Relaxed structures from a DFT study of Be on Al's site next to Mg on Al's site in AlN (P63mc)

They can include metastable forms and reference structures, such as a clean host or a free molecule. Learned potentials proposed many of the starting structures, and made any amorphous part.

A periodic cell (Al148BeMgN150, net moment 2 μB), relaxed in DD-r2SCAN (23.6% exact exchange):
300
Lattice="15.468 0 0 -7.734 13.3956 0 0 0 14.8518" pbc="T T T"
Al 0.003 1.788 0.002
Al 3.093 1.786 0
Al 6.184 1.786 -0.001
Al 1.543 4.46 0
Al 7.738 4.453 -0.001
Al -3.093 7.143 -0.001
Al -4.63 9.822 0.003
Al -1.548 9.827 0.001
Al 7.752 9.804 0.001
Al -6.184 12.499 0
Al 6.221 12.529 0.037
N -0.003 1.784 1.892
N 3.092 1.786 1.891
N 6.186 1.786 1.891
N 9.277 1.789 1.888
N 12.376 1.786 1.888
N -1.546 4.464 1.889
N 1.545 4.463 1.892
N 4.639 4.466 1.891
N 7.732 4.463 1.89
N 10.827 4.462 1.891
N -3.093 7.143 1.891
N -0.001 7.143 1.888
N 3.092 7.148 1.892
N 6.19 7.144 1.891
N 9.283 7.143 1.89
N -4.636 9.824 1.894
N -1.549 9.825 1.894
N 1.54 9.822 1.891
N 7.743 9.823 1.898
N -6.185 12.503 1.892
N -3.095 12.505 1.89
N -0.005 12.504 1.889
N 6.197 12.502 1.905
N 4.647 9.836 2.004
N 3.097 12.505 2.139
Al 1.548 0.893 2.476
Al 4.639 0.894 2.475
Al 7.731 0.894 2.475
Al 13.921 0.897 2.487
Al 10.825 0.955 2.492
Al 0 3.573 2.476
Al 3.093 3.574 2.474
Al 6.184 3.574 2.473
Al 9.276 3.578 2.472
Al 12.377 3.577 2.471
Al -1.546 6.251 2.471
Al 1.548 6.253 2.472
Al 4.64 6.257 2.47
Al 7.733 6.252 2.472
Al 10.828 6.251 2.473
Al -3.093 8.929 2.476
Al -0.003 8.925 2.471
Al 3.096 8.937 2.486
Al 6.191 8.929 2.486
Al 9.286 8.927 2.477
Al -4.638 11.609 2.475
Al -1.554 11.61 2.472
Al 1.495 11.577 2.488
Al 4.695 11.58 2.531
Al 7.749 11.601 2.486
N 1.546 0.893 4.367
N 4.639 0.893 4.366
N 7.732 0.895 4.366
N 10.826 0.902 4.379
N 13.922 0.896 4.374
N -0.001 3.572 4.366
N 3.093 3.572 4.366
N 6.186 3.572 4.365
N 9.28 3.572 4.364
N 12.375 3.571 4.363
N 1.545 6.249 4.365
N 7.736 6.249 4.365
N 10.828 6.25 4.365
N -1.548 6.25 4.364
N 4.64 6.252 4.366
N -3.093 8.929 4.367
N -0.003 8.93 4.365
N 3.083 8.926 4.383
N 6.199 8.924 4.384
N 9.285 8.929 4.369
N -4.64 11.61 4.367
N -1.548 11.611 4.364
N 1.543 11.609 4.378
N 4.647 11.624 4.41
N 7.736 11.61 4.376
Al 6.184 1.788 4.95
Al -1.547 4.467 4.95
Al 1.546 4.466 4.949
Al 4.639 4.467 4.948
Al 7.732 4.466 4.949
Al 10.827 4.466 4.949
Al -3.094 7.143 4.949
Al -0.001 7.143 4.948
Al 9.281 7.143 4.949
Al -1.548 9.823 4.949
Al 4.642 9.815 4.944
Al 0.004 1.789 4.954
Al 3.093 1.788 4.951
Al 9.272 1.792 4.956
Al 12.379 1.792 4.959
Al 3.091 7.141 4.952
Al 6.189 7.141 4.953
Al -4.639 9.823 4.951
Al 1.543 9.815 4.959
Al 7.739 9.82 4.958
Al -6.183 12.504 4.954
Al -3.095 12.504 4.951
Al -0.008 12.507 4.954
Al 3.091 12.507 4.965
Al 6.198 12.51 4.973
N 0.001 1.788 6.844
N 3.093 1.787 6.842
N 6.185 1.787 6.841
N 9.277 1.789 6.843
N 12.375 1.789 6.845
N -1.548 4.465 6.841
N 1.545 4.465 6.84
N 4.639 4.464 6.839
N 7.733 4.465 6.84
N 10.827 4.465 6.84
N -3.094 7.144 6.841
N -0.002 7.144 6.839
N 3.092 7.142 6.844
N 6.187 7.142 6.845
N 9.281 7.143 6.84
N -4.64 9.824 6.842
N -1.548 9.825 6.84
N 1.543 9.823 6.846
N 4.64 9.823 6.842
N 7.737 9.824 6.848
N -6.185 12.504 6.843
N -3.095 12.504 6.841
N -0.005 12.505 6.841
N 3.09 12.506 6.852
N 6.191 12.506 6.858
Al 1.548 0.894 7.428
Al 4.639 0.894 7.426
Al 7.729 0.895 7.427
Al 10.825 0.899 7.425
Al 13.923 0.899 7.43
Al 0 3.574 7.427
Al 3.093 3.573 7.425
Al 6.185 3.574 7.425
Al 9.279 3.576 7.426
Al 12.373 3.576 7.428
Al 4.64 6.249 7.424
Al -1.547 6.252 7.426
Al 1.544 6.251 7.425
Al 7.734 6.251 7.425
Al 10.827 6.252 7.426
Al -3.094 8.93 7.425
Al -0.004 8.928 7.426
Al 3.094 8.929 7.424
Al 6.186 8.929 7.425
Al 9.283 8.929 7.426
Al -4.64 11.609 7.428
Al -1.55 11.609 7.426
Al 1.539 11.609 7.423
Al 4.64 11.606 7.426
Al 7.74 11.609 7.429
N 1.546 0.893 9.319
N 4.638 0.893 9.317
N 7.731 0.894 9.316
N 10.824 0.901 9.312
N 13.92 0.898 9.319
N -0.002 3.573 9.318
N 3.092 3.572 9.316
N 6.186 3.573 9.316
N 9.279 3.575 9.316
N 12.373 3.574 9.318
N 4.639 6.249 9.311
N -1.548 6.251 9.318
N 1.543 6.251 9.314
N 7.735 6.251 9.315
N 10.827 6.251 9.317
N -3.094 8.93 9.315
N -0.005 8.929 9.314
N 3.093 8.932 9.318
N 6.185 8.931 9.319
N 9.283 8.929 9.315
N -4.641 11.61 9.318
N -1.55 11.61 9.316
N 1.537 11.611 9.308
N 4.638 11.609 9.324
N 7.737 11.611 9.316
Al 0.001 1.789 9.902
Al 3.093 1.788 9.902
Al 6.184 1.788 9.901
Al 9.275 1.79 9.898
Al 12.372 1.789 9.899
Al -1.548 4.467 9.903
Al 1.546 4.466 9.901
Al 4.639 4.466 9.902
Al 7.732 4.466 9.902
Al 10.826 4.467 9.903
Al -3.095 7.145 9.902
Al -0.001 7.145 9.903
Al 3.092 7.141 9.896
Al 6.186 7.141 9.897
Al 9.28 7.144 9.902
Al -4.64 9.822 9.901
Al -1.549 9.823 9.901
Al 1.541 9.824 9.894
Al 4.639 9.818 9.906
Al 7.737 9.823 9.897
Al -6.186 12.503 9.904
Al -3.095 12.503 9.903
Al -0.006 12.503 9.9
Al 3.08 12.509 9.875
Al 6.193 12.506 9.885
N -0.001 1.786 11.793
N 3.091 1.786 11.793
N 6.183 1.787 11.791
N 9.275 1.788 11.788
N 12.371 1.783 11.792
N -1.55 4.463 11.795
N 1.544 4.463 11.791
N 4.638 4.465 11.792
N 7.733 4.463 11.792
N 10.826 4.463 11.793
N -3.094 7.144 11.793
N -0.001 7.146 11.794
N 3.091 7.137 11.778
N 6.187 7.137 11.78
N 9.281 7.144 11.793
N -4.638 9.824 11.791
N -1.55 9.825 11.79
N 1.535 9.831 11.777
N 4.638 9.828 11.817
N 7.743 9.828 11.78
N -6.189 12.503 11.797
N -3.095 12.503 11.794
N -0.005 12.505 11.791
N 3.074 12.514 11.76
N 6.191 12.507 11.779
Al 4.626 11.632 12.284
Al 1.547 0.893 12.378
Al 4.638 0.894 12.377
Al 7.728 0.895 12.375
Al 10.818 0.898 12.363
Al 13.921 0.895 12.369
Al -0.001 3.573 12.376
Al 3.092 3.574 12.377
Al 6.185 3.574 12.377
Al 9.278 3.571 12.378
Al 12.372 3.57 12.379
Al 7.732 6.25 12.378
Al -1.547 6.252 12.378
Al 1.547 6.25 12.378
Al 4.639 6.255 12.376
Al 10.827 6.25 12.378
Al -3.093 8.93 12.377
Al -0.003 8.934 12.38
Al 3.069 8.92 12.38
Al 6.208 8.921 12.384
Al 9.284 8.931 12.378
Al -4.64 11.608 12.377
Al -1.548 11.609 12.378
Al 1.539 11.608 12.368
Al 7.733 11.604 12.374
N 2.986 8.881 14.224
N 6.292 8.885 14.23
N 4.544 11.888 14.207
N 10.814 0.831 14.262
N 1.544 0.89 14.27
N 4.638 0.893 14.267
N 7.727 0.894 14.265
N 13.919 0.889 14.264
N 12.368 3.549 14.27
N -0.005 3.565 14.267
N 3.092 3.57 14.268
N 6.185 3.57 14.268
N 9.286 3.551 14.269
N -1.549 6.246 14.268
N 1.534 6.233 14.267
N 7.747 6.229 14.267
N 10.832 6.243 14.268
N 4.639 6.254 14.267
N -3.089 8.93 14.268
N -0.014 8.944 14.269
N 9.308 8.929 14.268
N -4.637 11.61 14.269
N -1.534 11.615 14.27
N 1.601 11.649 14.272
N 7.722 11.607 14.272
Be 2.994 12.557 14.441
Al 12.352 1.75 14.845
Al 9.283 1.758 14.846
Al -1.552 4.458 14.849
Al 4.639 4.471 14.85
Al 10.827 4.456 14.85
Al 3.077 7.147 14.845
Al 6.202 7.144 14.844
Al 9.284 7.14 14.848
Al 0.001 7.15 14.846
Al 1.552 9.841 14.842
Mg 4.63 9.787 14.849
Al -3.087 12.504 14.85
Al 0.028 12.507 14.846

A periodic cell (Al148BeMgN150, charge -1, net moment 1 μB), relaxed in DD-r2SCAN (23.6% exact exchange):
300
Lattice="15.468 0 0 -7.734 13.3956 0 0 0 14.8518" pbc="T T T"
Al -0.001 1.786 0
Al 3.092 1.786 0.001
Al 6.186 1.786 0.002
Al 9.279 1.787 0
Al 12.373 1.788 -0.001
Al 1.545 4.465 0.001
Al 4.638 4.465 0.002
Al 3.092 7.145 0.002
Al 1.545 9.823 0.001
Al 4.64 9.823 0
Al -0.002 12.503 0.001
Al 3.093 12.503 0
Al 6.188 12.502 -0.001
N -0.001 1.787 1.891
N 3.092 1.787 1.891
N 6.186 1.786 1.891
N 9.28 1.786 1.89
N 12.374 1.787 1.89
N -1.548 4.466 1.888
N 1.546 4.465 1.891
N 4.638 4.465 1.89
N 7.733 4.468 1.889
N 10.828 4.465 1.877
N -3.093 7.146 1.876
N -0.001 7.145 1.889
N 3.092 7.145 1.891
N 6.189 7.143 1.889
N 9.278 7.143 1.88
N -4.64 9.824 1.876
N -1.548 9.824 1.89
N 1.546 9.824 1.892
N 4.639 9.824 1.89
N 7.733 9.825 1.877
N -6.188 12.503 1.888
N -3.094 12.503 1.889
N -0.001 12.503 1.892
N 3.093 12.503 1.891
N 6.187 12.503 1.89
Al 1.546 0.892 2.476
Al 4.64 0.893 2.477
Al 7.734 0.895 2.478
Al 10.827 0.895 2.476
Al 13.92 0.893 2.476
Al -0.002 3.573 2.476
Al 3.093 3.573 2.478
Al 6.188 3.574 2.477
Al 9.282 3.576 2.473
Al 12.371 3.575 2.474
Al -1.551 6.253 2.472
Al 1.545 6.252 2.477
Al 4.642 6.252 2.477
Al 7.735 6.253 2.49
Al 10.828 6.251 2.463
Al -3.098 8.929 2.47
Al -0.002 8.93 2.476
Al 3.094 8.931 2.478
Al 6.19 8.931 2.473
Al 9.28 8.932 2.463
Al -4.642 11.606 2.472
Al -1.549 11.609 2.476
Al 1.546 11.61 2.477
Al 4.641 11.61 2.476
Al 7.734 11.606 2.474
N 10.839 6.248 4.341
N 9.283 8.944 4.341
N 1.546 0.893 4.367
N 4.638 0.892 4.366
N 7.734 0.894 4.369
N 10.83 0.893 4.365
N 13.921 0.894 4.367
N -0.001 3.573 4.367
N 3.092 3.572 4.369
N 6.183 3.57 4.362
N 9.288 3.571 4.358
N 12.374 3.573 4.365
N -1.546 6.252 4.362
N 1.545 6.251 4.366
N 4.635 6.25 4.362
N 7.736 6.253 4.387
N -3.095 8.93 4.362
N 0 8.931 4.366
N 3.094 8.931 4.369
N 6.189 8.939 4.358
N -4.64 11.611 4.362
N -1.547 11.61 4.366
N 1.547 11.61 4.367
N 4.64 11.613 4.365
N 7.734 11.61 4.365
Al -0.001 1.787 4.952
Al 3.093 1.786 4.953
Al 6.185 1.787 4.956
Al 9.284 1.789 4.954
Al 12.374 1.79 4.953
Al -1.549 4.468 4.952
Al 1.546 4.466 4.953
Al 4.643 4.468 4.955
Al 7.737 4.455 4.971
Al 10.826 4.475 4.957
Al -3.097 7.142 4.957
Al -0.003 7.144 4.952
Al 3.093 7.143 4.956
Al 6.179 7.154 4.971
Al 9.305 7.159 4.951
Al -4.645 9.823 4.957
Al -1.55 9.822 4.951
Al 1.547 9.824 4.953
Al 4.644 9.826 4.954
Al 7.741 9.818 4.957
Al -6.187 12.5 4.952
Al -3.096 12.502 4.952
Al -0.001 12.504 4.953
Al 3.095 12.504 4.952
Al 6.189 12.502 4.953
N 0 1.787 6.843
N 3.09 1.786 6.844
N 6.175 1.768 6.846
N 9.293 1.766 6.842
N 12.377 1.789 6.844
N 7.737 4.353 6.832
N -1.545 4.465 6.843
N 1.544 4.464 6.844
N 4.637 4.464 6.847
N 10.829 4.473 6.847
N -3.07 7.146 6.843
N -0.001 7.145 6.843
N 3.071 7.145 6.846
N 6.091 7.204 6.832
N 9.405 7.217 6.786
N -4.628 9.845 6.843
N -1.543 9.826 6.84
N 1.545 9.826 6.843
N 4.629 9.846 6.842
N 7.741 9.822 6.847
N -6.187 12.505 6.843
N -3.095 12.503 6.843
N 0 12.501 6.843
N 3.094 12.504 6.842
N 6.19 12.505 6.844
Al 1.545 0.892 7.428
Al 4.635 0.888 7.429
Al 7.735 0.894 7.424
Al 10.833 0.89 7.428
Al 13.922 0.894 7.428
Al -0.003 3.572 7.428
Al 3.094 3.573 7.428
Al 6.192 3.561 7.424
Al 9.284 3.559 7.424
Al 12.368 3.581 7.43
Al -1.547 6.253 7.432
Al 1.539 6.251 7.429
Al 4.632 6.263 7.424
Mg 7.775 6.276 7.367
Al -3.095 8.931 7.425
Al -0.002 8.931 7.426
Al 3.094 8.932 7.424
Al 6.177 8.941 7.424
Al -4.64 11.61 7.432
Al -1.548 11.609 7.426
Al 1.547 11.611 7.426
Al 4.64 11.617 7.428
Al 7.738 11.601 7.43
Al 10.827 6.28 7.459
Al 9.304 8.917 7.459
N 1.545 0.892 9.32
N 4.637 0.891 9.322
N 7.734 0.893 9.319
N 10.831 0.89 9.32
N 13.92 0.894 9.32
N -0.003 3.572 9.32
N 3.093 3.573 9.321
N 6.189 3.573 9.325
N 9.287 3.561 9.32
N 12.366 3.58 9.321
N -1.553 6.254 9.322
N 1.542 6.251 9.322
N 4.642 6.254 9.325
N 10.791 6.284 9.34
N -3.087 8.935 9.315
N 0.001 8.932 9.318
N 3.093 8.932 9.319
N 6.179 8.943 9.32
N 9.29 8.884 9.34
N -4.642 11.604 9.322
N -1.546 11.611 9.318
N 1.547 11.611 9.319
N 4.639 11.616 9.32
N 7.736 11.6 9.321
N 7.797 6.289 9.557
Al -0.002 1.786 9.902
Al 3.091 1.785 9.902
Al 6.185 1.783 9.901
Al 9.286 1.783 9.901
Al 12.372 1.794 9.901
Al 7.752 4.427 9.922
Al -1.555 4.47 9.9
Al 1.544 4.465 9.902
Al 4.643 4.468 9.903
Al 10.81 4.507 9.894
Al -3.127 7.146 9.895
Al -0.009 7.145 9.902
Al 3.089 7.145 9.901
Al 6.163 7.181 9.922
Be 9.365 7.194 9.918
Al -4.657 9.795 9.895
Al -1.551 9.822 9.899
Al 1.546 9.824 9.9
Al 4.64 9.831 9.901
Al 7.761 9.789 9.894
Al -6.188 12.495 9.9
Al -3.098 12.496 9.902
Al -0.001 12.503 9.9
Al 3.094 12.504 9.903
Al 6.192 12.498 9.901
N 9.269 7.138 11.741
N -0.001 1.787 11.794
N 3.092 1.786 11.794
N 6.184 1.784 11.794
N 9.28 1.782 11.794
N 12.374 1.786 11.793
N -1.547 4.465 11.792
N 1.545 4.465 11.794
N 4.637 4.464 11.796
N 7.73 4.453 11.805
N 10.825 4.46 11.791
N -3.093 7.147 11.791
N -0.002 7.145 11.794
N 3.089 7.145 11.794
N 6.174 7.149 11.805
N -4.639 9.824 11.791
N -1.545 9.825 11.792
N 1.545 9.824 11.793
N 4.635 9.826 11.794
N 7.727 9.825 11.791
N -6.188 12.504 11.792
N -3.094 12.502 11.794
N -0.001 12.502 11.793
N 3.092 12.503 11.795
N 6.186 12.504 11.793
Al 7.748 6.26 12.346
Al 10.805 6.259 12.331
Al 9.276 8.909 12.331
Al 1.545 0.891 12.376
Al 4.638 0.89 12.376
Al 7.733 0.892 12.377
Al 10.828 0.893 12.377
Al 13.92 0.893 12.375
Al -0.004 3.573 12.376
Al 3.091 3.571 12.377
Al 6.182 3.569 12.381
Al 9.285 3.57 12.377
Al 12.37 3.576 12.37
Al 4.634 6.25 12.381
Al -1.554 6.253 12.37
Al 1.543 6.252 12.376
Al -3.097 8.929 12.368
Al -0.003 8.931 12.376
Al 3.092 8.931 12.377
Al 6.187 8.937 12.377
Al -4.643 11.603 12.37
Al -1.548 11.608 12.376
Al 1.545 11.61 12.377
Al 4.64 11.611 12.377
Al 7.734 11.605 12.37
N 10.822 6.253 14.245
N 9.279 8.927 14.245
N 1.545 0.894 14.268
N 4.639 0.893 14.268
N 7.732 0.892 14.268
N 10.827 0.893 14.268
N 13.92 0.893 14.268
N -0.001 3.572 14.268
N 3.091 3.572 14.268
N 6.184 3.571 14.271
N 9.278 3.57 14.267
N 12.374 3.572 14.263
N -1.547 6.251 14.263
N 1.545 6.251 14.268
N 4.637 6.25 14.271
N 7.731 6.25 14.251
N -3.092 8.932 14.261
N -0.001 8.931 14.268
N 3.091 8.931 14.268
N 6.183 8.931 14.267
N -4.642 11.611 14.263
N -1.547 11.61 14.268
N 1.546 11.61 14.269
N 4.639 11.61 14.268
N 7.733 11.611 14.263
Al -1.55 4.466 14.848
Al 7.733 4.471 14.847
Al 10.826 4.471 14.837
Al -3.1 7.144 14.835
Al -0.004 7.144 14.85
Al 6.191 7.142 14.847
Al 9.277 7.143 14.835
Al -4.645 9.819 14.835
Al -1.55 9.823 14.85
Al 7.737 9.821 14.837
Al -6.189 12.501 14.848
Al -3.096 12.501 14.85

A periodic cell (Al148BeMgN150, charge -2), relaxed in DD-r2SCAN (23.6% exact exchange):
300
Lattice="15.468 0 0 -7.734 13.3956 0 0 0 14.8518" pbc="T T T"
Al 0.013 1.784 0.001
Be 6.151 1.802 0.011
Al 12.367 1.787 0.002
Al 7.714 4.434 0.001
Al -1.548 4.463 0.003
Al 1.547 4.468 0.005
Al 10.822 4.461 0.002
Al -3.095 7.148 0.002
Al 0.002 7.139 0.004
Al 3.097 7.138 0.001
Al 6.188 7.134 0
Al 9.275 7.133 0.003
Al 4.639 9.824 0.001
Al 3.09 12.51 0.002
Al 6.182 12.506 0.004
N -0.003 1.787 1.895
N 3.085 1.795 1.898
N 6.185 1.793 1.862
N 9.285 1.79 1.894
N 12.375 1.788 1.895
N -1.548 4.465 1.896
N 1.541 4.47 1.898
N 4.635 4.471 1.894
N 7.74 4.47 1.897
N 10.83 4.466 1.895
N -3.094 7.143 1.896
N 0 7.141 1.898
N 3.092 7.146 1.894
N 6.187 7.146 1.894
N 9.28 7.142 1.897
N -4.645 9.817 1.897
N -1.544 9.815 1.897
N 1.548 9.823 1.894
N 4.64 9.825 1.894
N 7.732 9.823 1.894
N -6.195 12.502 1.897
N 0.005 12.498 1.896
N 3.097 12.504 1.896
N 6.183 12.504 1.897
N -3.095 12.499 2.03
Al 4.663 0.901 2.442
Al 7.702 0.906 2.427
Al 6.186 3.543 2.433
Al 1.557 0.893 2.467
Al 10.819 0.896 2.47
Al 13.921 0.895 2.474
Al 0.001 3.571 2.475
Al 3.096 3.57 2.469
Al 9.276 3.569 2.469
Al 12.372 3.572 2.476
Al 4.641 6.245 2.469
Al 7.732 6.245 2.472
Al -1.548 6.252 2.476
Al 1.547 6.251 2.477
Al 10.826 6.251 2.475
Al -3.094 8.937 2.472
Al -0.002 8.933 2.474
Al 3.091 8.931 2.473
Al 6.187 8.93 2.473
Al 9.282 8.931 2.473
Al -4.632 11.616 2.479
Al -1.552 11.617 2.477
Al 1.54 11.616 2.469
Al 4.638 11.611 2.476
Al 7.736 11.612 2.474
N 1.543 0.893 4.367
N 4.638 0.912 4.371
N 7.735 0.894 4.352
N 10.83 0.893 4.366
N 13.919 0.894 4.369
N -0.002 3.573 4.369
N 3.089 3.579 4.366
N 6.188 3.58 4.353
N 9.283 3.575 4.365
N 12.374 3.573 4.369
N -1.547 6.25 4.37
N 1.547 6.253 4.37
N 4.639 6.256 4.365
N 7.733 6.255 4.367
N 10.827 6.251 4.369
N -3.095 8.929 4.37
N 0.003 8.926 4.369
N 3.094 8.931 4.368
N 6.185 8.931 4.368
N 9.277 8.927 4.369
N -4.66 11.599 4.384
N -1.53 11.597 4.382
N 1.553 11.608 4.366
N 4.64 11.609 4.37
N 7.727 11.609 4.369
Al 0.002 1.785 4.948
Al 3.097 1.788 4.939
Al 6.187 1.79 4.925
Al 9.274 1.784 4.935
Al 12.372 1.786 4.95
Al 1.548 4.465 4.949
Al 4.644 4.463 4.936
Al 7.729 4.463 4.936
Al 10.825 4.464 4.949
Al -3.095 7.146 4.949
Al 3.095 7.144 4.949
Al 6.186 7.144 4.948
Al 9.278 7.143 4.949
Al 1.546 9.826 4.948
Al 7.733 9.824 4.949
Al -3.094 12.508 4.901
Al 0.001 12.508 4.938
Al 3.092 12.504 4.947
Al -1.547 4.465 4.952
Al 0 7.145 4.951
Al -4.644 9.824 4.951
Al -1.545 9.824 4.951
Al 4.64 9.824 4.95
Al -6.19 12.503 4.95
Al 6.186 12.503 4.95
N -0.003 1.788 6.841
N 3.089 1.79 6.835
N 6.19 1.79 6.827
N 9.283 1.788 6.831
N 12.374 1.787 6.842
N -1.548 4.465 6.844
N 1.545 4.467 6.842
N 4.639 4.468 6.832
N 7.735 4.467 6.833
N 10.828 4.465 6.842
N -3.094 7.142 6.841
N 0 7.143 6.843
N 3.094 7.145 6.843
N 6.186 7.145 6.842
N 9.28 7.144 6.842
N -4.642 9.82 6.844
N -1.546 9.819 6.844
N 1.548 9.823 6.841
N 4.64 9.824 6.843
N 7.732 9.823 6.842
N -6.192 12.504 6.844
N -3.094 12.503 6.817
N 0.004 12.504 6.834
N 3.095 12.504 6.84
N 6.185 12.504 6.843
Al 1.549 0.896 7.423
Al 4.642 0.89 7.405
Al 7.733 0.896 7.412
Al 10.823 0.895 7.424
Al 13.921 0.894 7.427
Al 0.001 3.572 7.427
Al 3.097 3.571 7.421
Al 6.187 3.571 7.414
Al 9.277 3.57 7.422
Al 12.373 3.572 7.427
Al 4.641 6.248 7.426
Al 7.733 6.248 7.425
Al -1.548 6.252 7.427
Al 1.547 6.251 7.427
Al 10.826 6.251 7.427
Al -3.094 8.931 7.424
Al 0 8.932 7.426
Al 3.092 8.931 7.428
Al 6.187 8.93 7.428
Al 9.28 8.93 7.427
Al -4.634 11.615 7.416
Al -1.551 11.616 7.413
Al 1.544 11.612 7.423
Al 4.639 11.611 7.427
Al 7.734 11.61 7.427
N 1.546 0.896 9.31
N 4.641 0.892 9.296
N 7.737 0.895 9.295
N 10.826 0.895 9.315
N 13.92 0.894 9.318
N 0 3.573 9.317
N 3.095 3.575 9.311
N 6.187 3.576 9.299
N 9.279 3.572 9.313
N 12.374 3.572 9.318
N 4.64 6.25 9.317
N 7.733 6.25 9.316
N -1.547 6.251 9.318
N 1.547 6.252 9.317
N 10.827 6.251 9.317
N -3.094 8.928 9.311
N 0.002 8.93 9.314
N 3.093 8.931 9.319
N 6.186 8.93 9.319
N 9.278 8.929 9.316
N -4.637 11.613 9.31
N -1.549 11.613 9.307
N 1.547 11.61 9.312
N 4.639 11.61 9.318
N 7.732 11.609 9.315
Al 0.004 1.785 9.906
Al 3.102 1.784 9.902
Al 6.188 1.786 9.893
Al 9.271 1.784 9.908
Al 12.371 1.785 9.906
Al -1.547 4.465 9.905
Al 1.551 4.463 9.904
Al 4.646 4.458 9.909
Al 7.727 4.459 9.908
Al 10.822 4.463 9.904
Al -3.095 7.147 9.905
Al 0 7.146 9.904
Al 3.095 7.143 9.906
Al 6.187 7.141 9.906
Al 9.278 7.143 9.905
Al -4.639 9.827 9.899
Al -1.548 9.829 9.897
Al 1.544 9.828 9.906
Al 4.64 9.824 9.906
Al 7.735 9.825 9.906
Al -6.184 12.506 9.899
Al -3.091 12.512 9.92
Al -0.003 12.512 9.901
Al 3.089 12.505 9.905
Al 6.188 12.503 9.905
N 0 1.787 11.795
N 3.093 1.791 11.78
N 6.198 1.793 11.754
N 9.276 1.787 11.793
N 12.372 1.786 11.795
N -1.547 4.465 11.794
N 1.546 4.467 11.79
N 4.645 4.46 11.795
N 7.731 4.462 11.793
N 10.826 4.465 11.792
N -3.094 7.142 11.794
N 0.001 7.142 11.792
N 3.095 7.144 11.796
N 6.187 7.143 11.795
N 9.278 7.141 11.793
N -4.641 9.817 11.779
N -1.547 9.815 11.775
N 1.546 9.826 11.795
N 4.64 9.824 11.795
N 7.734 9.824 11.796
N -6.194 12.508 11.779
N -3.091 12.512 11.808
N 0.006 12.515 11.778
N 3.094 12.505 11.792
N 6.185 12.504 11.793
Al 1.563 0.894 12.384
Al 4.668 0.928 12.436
Al 7.706 0.904 12.423
Al 10.816 0.896 12.385
Al 13.922 0.894 12.382
Al 6.188 3.542 12.428
Al 0.003 3.571 12.381
Al 3.098 3.566 12.387
Al 9.273 3.568 12.384
Al 12.371 3.572 12.38
Al 1.547 6.249 12.381
Al 4.643 6.239 12.387
Al 7.732 6.24 12.386
Al -1.547 6.252 12.381
Al 10.825 6.25 12.381
Al -3.093 8.938 12.379
Al -0.005 8.933 12.383
Al 3.091 8.931 12.383
Al 6.188 8.929 12.383
Al 9.285 8.931 12.384
Al -4.644 11.611 12.395
Al -1.534 11.609 12.393
Al 1.537 11.621 12.387
Al 4.637 11.613 12.382
Al 7.738 11.615 12.384
N -1.432 11.539 14.229
N -4.741 11.552 14.235
N 1.557 0.9 14.272
N 7.7 0.914 14.287
N 10.822 0.9 14.273
N 13.92 0.898 14.272
N 4.703 1.069 14.258
N -0.004 3.575 14.271
N 3.075 3.601 14.27
N 6.199 3.556 14.29
N 9.287 3.576 14.27
N 12.374 3.574 14.27
N -1.548 6.248 14.271
N 4.64 6.247 14.273
N 7.734 6.243 14.273
N 10.829 6.248 14.271
N 1.545 6.252 14.27
N -3.093 8.925 14.269
N 0.012 8.906 14.27
N 3.094 8.929 14.272
N 6.185 8.928 14.272
N 9.27 8.908 14.272
N 1.566 11.615 14.272
N 4.639 11.612 14.271
N 7.711 11.612 14.271
Al 3.149 1.801 14.845
Al 9.231 1.781 14.849
Al 4.663 4.429 14.847
Al -4.65 9.832 14.848
Al -1.533 9.829 14.848
Al 1.541 9.832 14.849
Al 7.736 9.824 14.85
Al -6.184 12.496 14.847
Al -0.014 12.529 14.843
Mg -3.066 12.551 14.836
